Computed values

At the DFT (r2SCAN) level, Ba₂Li₂S₅Zr (C2/m) ((001)-plane biaxial strain: -0.5%) (remark: without LO-TO splitting) shows a top zone-centre optical mode of 458 cm⁻¹.

According to rVV10, MnSiY (P4/nmm) has a formation energy from the elements of -0.53 eV per atom.

At the DFT (r2SCAN) level, TiTe2 (Fd-3m) shows an electronic density of states near the Fermi level (within about 0.4 eV) of 0.441 states/eV per atom, a polycrystalline shear modulus in the Voigt-Reuss-Hill approximation of 18.62 GPa, a modulus of elasticity (Hill average) of 47.50 GPa, a C11 of 55.91 GPa, a C12 of 24.97 GPa and a C44 of 21.07 GPa.

At the PET-OMat-S (machine-learned potential) level, Nb₄Ti (R3̄m) (remark: without LO-TO splitting) shows a top zone-centre optical mode of 188 cm⁻¹.